Simulation summary

vanadium(III) oxybromide, nanosheet, with the lattice vectors of TiOBr by GGA-PBEsol -> density of states within about 0.2 eV of the Fermi energy 0.892 states/eV per atom, spin polarisation of the electronic states near the Fermi level 99.69 %, maximum local spin moment 1.859 Bohr magnetons
zirconium ditelluride (P-3m1), with the lattice vectors of IrTe2 by optB88-vdW -> density of states within about 0.2 eV of the Fermi energy 0.404 states/eV per atom, average band velocity magnitude at E_F 4.625 10⁵ m/s
PtSn4 (P4/nbm) by LAK (remark: doubtful) -> density of states within about 0.2 eV of the Fermi energy 0.378 states/eV per atom
RuNiAl2 (Cmmm) by PBE+D2 -> density of states within about 0.2 eV of the Fermi energy 0.242 states/eV per atom